First-principles data

formula, symmetry, system, functional, strain normal to the (11-20) plane [%]
Al₂NP, "P3m1, No. 156", +1% equibiaxial strain in (11-20), DFT (PBE), -0.828
Zr₂WMo₃N₆, "P3m1, No. 156", +2% equibiaxial strain in (11-20), r2SCAN meta-GGA, -1.382